Q: What does PET-OMAD-S (machine-learned potential) give for B$_4$AsBi$_3$ (space group I$\bar{4}$2m)?
A: The elastic constant C44 is 69.82 GPa, the highest zone-centre vibration of the computed cell is 599.1 cm⁻¹, the Poisson's ratio (Hill average) is 0.242, the longitudinal speed of sound in a polycrystal is 4.353 km/s, the transverse speed of sound in a polycrystal is 2.540 km/s and the elastic Debye temperature is 318.2 K.

Q: What does PET-OMat-S (machine-learned potential) give for the W-Fe-Ni compound WFe$_2$Ni (space group I4/mmm)?
A: The elastic constant C44 is 124.8 GPa, the Poisson's ratio (Hill average) is 0.292, the longitudinal speed of sound in a polycrystal is 4.948 km/s, the transverse speed of sound in a polycrystal is 2.681 km/s and the elastic Debye temperature is 387.2 K.

Q: What does MACE-MPA-0 (machine-learned potential) give for Cs2AgI (space group R3m)?
A: The elastic constant C44 is 4.53 GPa, the Poisson's ratio (Hill average) is 0.291, the longitudinal speed of sound in a polycrystal is 1.804 km/s, the transverse speed of sound in a polycrystal is 0.979 km/s and the elastic Debye temperature is 83.51 K.

Q: What does PET-OMat-S (machine-learned potential) give for RbNaLiAs (space group R3m)?
A: The elastic constant C44 is 3.12 GPa, the Poisson's ratio (Hill average) is 0.279, the longitudinal speed of sound in a polycrystal is 3.066 km/s, the transverse speed of sound in a polycrystal is 1.697 km/s and the elastic Debye temperature is 178.8 K.

Task: estimate the PET-OMAD-S (machine-learned potential) result for the potassium lead antimonide KPbSb (space group P4/nmm).
Answer: elastic constant C44 4.61 GPa and Poisson's ratio (Hill average) 0.407

Task: estimate the PET-MAD-S 1.6 (machine-learned potential) result for the barium palladium hydride BaPdH$_6$ (space group R$\bar{3}$m).
Answer: elastic constant C44 23.80 GPa, Poisson's ratio (Hill average) 0.240, longitudinal speed of sound in a polycrystal 3.655 km/s, transverse speed of sound in a polycrystal 2.136 km/s and elastic Debye temperature 308.1 K

Q: What does PET-OMAD-S (machine-learned potential) give for the Sc-In-Al compound ScIn$_2$Al (space group P4/mmm)?
A: The elastic constant C44 is 37.04 GPa, the Poisson's ratio (Hill average) is 0.281, the longitudinal speed of sound in a polycrystal is 4.337 km/s, the transverse speed of sound in a polycrystal is 2.393 km/s and the elastic Debye temperature is 291.2 K.

Q: What does PET-OMat-S (machine-learned potential) give for Zn2PdNi (space group P4/mmm)?
A: The elastic constant C44 is 86.06 GPa, the Poisson's ratio (Hill average) is 0.328, the longitudinal speed of sound in a polycrystal is 4.839 km/s, the transverse speed of sound in a polycrystal is 2.448 km/s and the elastic Debye temperature is 344.6 K.